Computed values

Q: What does DFT (PBEsol) give for GeSnO<sub>3</sub> in Pm-3m?
A: The density is 6.173 g/cm³, the mean distance to the nearest neighbour is 2.170 Å, the lattice constant a is 4.008 Å and the mean distance from the Sn site to its 6 nearest neighbours is 2.004 Å.

Task: estimate the PBE0@PBE result for MgSiP<sub>2</sub> in I-42d (in the unit cell of MgSiAs<sub>2</sub>).
Answer: calculated band gap 2.9 eV
In the lab, unstrained MgSiP2 (chalcopyrite, I-42d) shows a band gap of 2.03 eV (298 K, pseudodirect, E perpendicular to c, photoconductivity).

Q: What does HSE06@PBE give for ZnCd<sub>2</sub>S<sub>3</sub> in Imm2 (at a pressure of 6 GPa)?
A: The calculated smallest direct gap is 2.416 eV.

Task: estimate the DFT (PBE) result for ScTi3Al12 in P4mm.
Answer: density of states within about 0.4 eV of the Fermi level 0.356 states/eV per atom

Q: What does DFT (PBEsol) give for AlGa<sub>3</sub>P<sub>3</sub>As in P3m1 (remark: without LO-TO splitting)?
A: The top optical phonon is 434 cm-1.

Q: What does PET-OMAD-S+D3(BJ) (machine-learned potential) give for 4H-SiC in P63mc?
A: The lowest optical phonon at the zone centre (negative if imaginary) is 186.1 cm⁻¹.

Task: estimate the SCAN result for Cs<sub>2</sub>IBr in P4/mmm.
Answer: energy of formation -2.0 eV/atom

Q: What does r2SCAN meta-GGA give for Au<sub>3</sub>PdSr<sub>2</sub>Ge<sub>4</sub> in Ibam (Ibam ordered phase, 50% dissimilar pairs)?
A: The density is 9.182 g/cm³, the mean distance to the nearest neighbour is 2.731 Å, the lattice constant a is 6.362 Å, the lattice constant b is 12.83 Å and the lattice constant c is 10.31 Å.

Q: What does PBE+D3(BJ) give for NaCuH2S2 in Pccm (remark: doubtful: it relaxed to a cell whose proportions differ from the given one's by over 8%)?
A: The energy of formation is -0.4 eV/atom.

Q: What does GFN1-xTB (tight binding) give for Al<sub>2</sub>PAs in R-3m ((0001) plane strained biaxially by +1%)?
A: The energy relative to the unstrained cell is 1.426 meV/atom and the mean in-plane stress, positive in tension is 1.306 GPa.

Q: What does CHGNet 0.3.0 (machine-learned potential) give for CaNa<sub>4</sub>CS in P-6m2 (shear strain of +1.5% between the [11-20] and [0001] directions) (remark: doubtful: it relaxed to a cell whose proportions differ from the given one's by over 8%)?
A: The energy relative to the unstrained cell is 0.239 meV/atom and the shear stress is 0.212 GPa.

Task: estimate the r2SCAN meta-GGA result for anti-K2NiF4-type Sr<sub>4</sub>Sb<sub>2</sub>O.
Answer: energy of formation -1.8 eV/atom